* monoclinic K$_{2}$MgMnBr$_{6}$ [P2$_{1}$/c]: r2SCAN+U+rVV10 K 3p orbital occupancy per atom 6.0, VBM-referenced center of mass of the occupied K 3p partial DOS -11.86 eV, Mn 3d orbital occupancy per atom 5.2, VBM-referenced center of mass of the occupied Mn 3d partial DOS -3.01 eV, Br 4p orbital occupancy per atom 5.7, VBM-referenced center of mass of the occupied Br 4p partial DOS -1.43 eV
* tetragonal YCo$_{2}$Sb$_{2}$ [P4/nmm]: r2SCAN Y 4d orbital occupancy per atom 2.2, occupied Y 4d band center relative to the Fermi level -2.61 eV, Co 3d orbital occupancy per atom 8.1, occupied Co 3d band center relative to the Fermi level -1.62 eV, Sb 5s orbital occupancy per atom 1.5, occupied Sb 5s band center relative to the Fermi level -10.34 eV
* BaSrRh2Sn2 intermetallic [#99]: r2SCAN Sn 5p orbital occupancy per atom 3.2, occupied Sn 5p band center relative to the Fermi level -2.65 eV
* Li2GeSeS2 [Cmc21]: r2SCAN Ge 4s orbital occupancy per atom 1.2, VBM-referenced center of mass of the occupied Ge 4s partial DOS -9.33 eV, Ge 4p orbital occupancy per atom 2.2, Se 4p orbital occupancy per atom 4.6, VBM-referenced center of mass of the occupied Se 4p partial DOS -1.97 eV, S 3p orbital occupancy per atom 4.9
* monoclinic K$_{2}$Li$_{3}$GaO$_{4}$ [P2$_{1}$/c]: r2SCAN O 2p orbital occupancy per atom 5.3, VBM-referenced center of mass of the occupied O 2p partial DOS -1.16 eV
* L12 triuranium silicide: r2SCAN U 6d orbital occupancy per atom 2.7, occupied U 6d band center relative to the Fermi level -2.33 eV, U 5f orbital occupancy per atom 3.0, occupied U 5f band center relative to the Fermi level -0.88 eV, Si 3p orbital occupancy per atom 2.2, occupied Si 3p band center relative to the Fermi level -2.68 eV
* cubic Sr$_{2}$Ca$_{6}$IrPt [Fm$\bar{3}$m]: r2SCAN Ir 5d orbital occupancy per atom 8.9, occupied Ir 5d band center relative to the Fermi level -1.85 eV, Pt 5d orbital occupancy per atom 9.6, occupied Pt 5d band center relative to the Fermi level -2.98 eV
* orthorhombic Y$_{3}$SbS$_{6}$ [Cmc2$_{1}$]: r2SCAN Y 4d orbital occupancy per atom 1.7, Sb 5s orbital occupancy per atom 1.9, VBM-referenced center of mass of the occupied Sb 5s partial DOS -8.30 eV, Sb 5p orbital occupancy per atom 2.3, S 3p orbital occupancy per atom 4.7, VBM-referenced center of mass of the occupied S 3p partial DOS -2.60 eV
* tetragonal Ti$_{3}$Mn$_{4}$Ga [P4/mmm]: r2SCAN Ti 3d orbital occupancy per atom 2.9, occupied Ti 3d band center relative to the Fermi level -1.61 eV, Mn 3d orbital occupancy per atom 5.8, occupied Mn 3d band center relative to the Fermi level -2.36 eV, Ga 4s orbital occupancy per atom 1.3, occupied Ga 4s band center relative to the Fermi level -7.23 eV
* monoclinic SbXeF$_{7}$ [P2$_{1}$/c]: r2SCAN+rVV10 Sb 5s orbital occupancy per atom 0.6, VBM-referenced center of mass of the occupied Sb 5s partial DOS -7.39 eV, Sb 5p orbital occupancy per atom 0.8, VBM-referenced center of mass of the occupied Sb 5p partial DOS -4.04 eV, Xe 5p orbital occupancy per atom 4.6, VBM-referenced center of mass of the occupied Xe 5p partial DOS -1.65 eV
* monoclinic LaRhAu [P2$_{1}$/c]: r2SCAN Au 5d orbital occupancy per atom 9.6, occupied Au 5d band center relative to the Fermi level -4.61 eV
* FrOH·H2O [Amm2]: r2SCAN O 2p orbital occupancy per atom 5.1, VBM-referenced center of mass of the occupied O 2p partial DOS -2.26 eV, H 1s orbital occupancy per atom 0.4, VBM-referenced center of mass of the occupied H 1s partial DOS -6.19 eV
* cubic TaVW$_{2}$ [Fm$\bar{3}$m]: r2SCAN Ta 5d orbital occupancy per atom 4.1, occupied Ta 5d band center relative to the Fermi level -2.24 eV, V 3d orbital occupancy per atom 3.9, occupied V 3d band center relative to the Fermi level -1.49 eV, W 5d orbital occupancy per atom 5.0, occupied W 5d band center relative to the Fermi level -2.10 eV
* Ba2PdZn [R3m]: r2SCAN+rVV10 Ba 5p orbital occupancy per atom 6.0, occupied Ba 5p band center relative to the Fermi level -14.34 eV, Pd 4d orbital occupancy per atom 9.7, occupied Pd 4d band center relative to the Fermi level -3.01 eV, Zn 3d orbital occupancy per atom 10, occupied Zn 3d band center relative to the Fermi level -7.46 eV
* triclinic CoTi$_{3}$Sn$_{2}$(PO$_{4}$)$_{6}$ [P1]: r2SCAN+U Sn 5p orbital occupancy per atom 0.9, VBM-referenced center of mass of the occupied Sn 5p partial DOS -3.54 eV, P 3p orbital occupancy per atom 1.0, VBM-referenced center of mass of the occupied P 3p partial DOS -6.00 eV, O 2p orbital occupancy per atom 5.0, VBM-referenced center of mass of the occupied O 2p partial DOS -3.79 eV
* rhombohedral Mg$_{3}$AuZn$_{8}$ [R3m]: r2SCAN Au 5d orbital occupancy per atom 9.8, occupied Au 5d band center relative to the Fermi level -5.05 eV, Zn 3d orbital occupancy per atom 10, occupied Zn 3d band center relative to the Fermi level -8.14 eV
* hexagonal Ca$_{2}$TiIr$_{3}$ [P6$_{3}$/mmc]: r2SCAN Ti 3d orbital occupancy per atom 2.8, occupied Ti 3d band center relative to the Fermi level -2.34 eV, Ir 5d orbital occupancy per atom 8.3, occupied Ir 5d band center relative to the Fermi level -2.60 eV
* K2AsH [Cmcm]: r2SCAN+rVV10 H 1s orbital occupancy per atom 1.0, VBM-referenced center of mass of the occupied H 1s partial DOS -5.90 eV
* BaMg2Ag2In2 [R-3m]: r2SCAN Ba 5p orbital occupancy per atom 6.0, occupied Ba 5p band center relative to the Fermi level -13.95 eV, Ag 4d orbital occupancy per atom 9.8, occupied Ag 4d band center relative to the Fermi level -5.09 eV, In 5s orbital occupancy per atom 1.6, occupied In 5s band center relative to the Fermi level -5.27 eV
* monoclinic NaCoVSe$_{3}$ [P2$_{1}$/m]: r2SCAN Co 3d orbital occupancy per atom 7.6, occupied Co 3d band center relative to the Fermi level -2.48 eV, V 3d orbital occupancy per atom 3.7, occupied V 3d band center relative to the Fermi level -2.03 eV, Se 4p orbital occupancy per atom 4.7, occupied Se 4p band center relative to the Fermi level -3.20 eV
* triclinic C$_{22}$H$_{16}$Ag$_{4}$N$_{14}$O$_{12}$ [P$\bar{1}$]: r2SCAN+rVV10 Ag 4d orbital occupancy per atom 9.8, VBM-referenced center of mass of the occupied Ag 4d partial DOS -2.17 eV, C 2p orbital occupancy per atom 2.1, VBM-referenced center of mass of the occupied C 2p partial DOS -5.95 eV, O 2p orbital occupancy per atom 4.6, VBM-referenced center of mass of the occupied O 2p partial DOS -3.74 eV
* triclinic C$_{15}$H$_{15}$ClF$_{3}$NO$_{3}$S [P$\bar{1}$]: r2SCAN+rVV10 F 2p orbital occupancy per atom 5.2, VBM-referenced center of mass of the occupied F 2p partial DOS -6.27 eV
* YSc2Zr2 [P4/mbm]: r2SCAN Y 4d orbital occupancy per atom 2.0, occupied Y 4d band center relative to the Fermi level -1.28 eV, Sc 3d orbital occupancy per atom 1.8, occupied Sc 3d band center relative to the Fermi level -1.18 eV, Zr 4d orbital occupancy per atom 3.3, occupied Zr 4d band center relative to the Fermi level -1.26 eV
* orthorhombic Y$_{3}$RhIr$_{2}$InSn$_{2}$ [Amm2]: r2SCAN In 5s orbital occupancy per atom 1.1, occupied In 5s band center relative to the Fermi level -5.99 eV, In 5p orbital occupancy per atom 2.1, occupied In 5p band center relative to the Fermi level -2.64 eV, Sn 5s orbital occupancy per atom 1.3, occupied Sn 5s band center relative to the Fermi level -7.95 eV